Calculated properties

r2SCAN+rVV10 predicts that polar orthorhombic (Pca21) HfO2 with Ce on 6.25% of the cation sites ((001) film at -2% biaxial strain, one quasi-random Hf30Ce2O64 cell) has a mean Born effective charge of Ce of 5.49 e, a mean Born effective charge of Hf of 5.24 e and a mean Born effective charge of O of -2.63 e. r2SCAN+rVV10 predicts that cerium-doped Hf₀.₅Zr₀.₅O₂ in the polar Pca2_1 phase, Ce on 12.5% of cation sites ((001)-oriented film at +2% biaxial strain, single Hf₁₄Zr₁₄Ce₄O₆₄ special quasirandom structure) has a mean Born effective charge of Ce of 5.50 e, a mean Born effective charge of Hf of 5.31 e, a mean Born effective charge of Zr of 5.38 e and a mean Born effective charge of O of -2.68 e. r2SCAN+rVV10 predicts that t-phase ZrO₂ (space group P42/nmc) with 6.25 cation% Ce (+2% biaxial strain relative to the polar phase's (111) plane, lowest-energy orientation for this phase, one Zr₃₀Ce₂O₆₄ SQS cell) has a mean Born effective charge of Ce of 5.42 e, a mean Born effective charge of Zr of 5.43 e and a mean Born effective charge of O of -2.71 e. r2SCAN+rVV10 predicts that cerium-doped Hf₀.₅Zr₀.₅O₂ in the polar Pca2_1 phase, Ce on 25% of cation sites (0 GPa, Hf₁₂Zr₁₂Ce₈O₆₄ quasirandom supercell, single configuration) has a mean Born effective charge of Ce of 5.55 e, a mean Born effective charge of Hf of 5.37 e, a mean Born effective charge of Zr of 5.46 e and a mean Born effective charge of O of -2.72 e. r2SCAN+rVV10 gives tetragonal (P42/nmc) Hf0.5Zr0.5O2 with Ce on 6.25% of the cation sites (clamped to the polar phase's (111) plane at +1% biaxial strain, in its own lowest orientation, one quasi-random Hf15Zr15Ce2O64 cell) a mean Born effective charge of Ce of 5.38 e, a mean Born effective charge of Hf of 5.33 e, a mean Born effective charge of Zr of 5.41 e and a mean Born effective charge of O of -2.69 e. r2SCAN+rVV10 predicts that t-phase HfO₂ (space group P42/nmc) with 12.5 cation% Ce (-2% biaxial strain relative to the polar phase's (111) plane, lowest-energy orientation for this phase, one Hf₂₈Ce₄O₆₄ SQS cell) (remark: the tetragonal cell is distorted, and is tetragonal only on average) has a mean Born effective charge of Ce of 5.39 e, a mean Born effective charge of Hf of 5.20 e and a mean Born effective charge of O of -2.61 e. r2SCAN+rVV10 gives t-phase Hf₀.₅Zr₀.₅O₂ (space group P42/nmc) with 12.5 cation% Ce (0 GPa, Hf₁₄Zr₁₄Ce₄O₆₄ quasirandom supercell, single configuration) a mean Born effective charge of Ce of 5.40 e, a mean Born effective charge of Hf of 5.38 e, a mean Born effective charge of Zr of 5.48 e and a mean Born effective charge of O of -2.71 e. r2SCAN+rVV10 predicts that cerium-doped ZrO₂ in the polar Pca2_1 phase, Ce on 12.5% of cation sites ((111)-oriented film at +2% biaxial strain, single Zr₂₈Ce₄O₆₄ special quasirandom structure) has a mean Born effective charge of Ce of 5.53 e, a mean Born effective charge of Zr of 5.43 e and a mean Born effective charge of O of -2.72 e.